Simulation summary

## FePd6Pt (P4/mmm)
r2SCAN results
site-projected magnetic moment of Fe: 3.59 Bohr magnetons
site-projected magnetic moment of Pt: 0.27 Bohr magnetons